First-principles data

In the lab, ZnSe0.5Te0.5 (alloy, F-43m) shows a band gap of 2.12 eV. r2SCAN+rVV10 predicts that Zn2TeSe (Cm) has a calculated E$_g$^dir of 1.59 eV and a calculated E$_g$ (with SOC) of 1.42 eV.

r2SCAN+U gives CoPO$_4$ (No. 62) a calculated E$_g$^dir of 1.63 eV.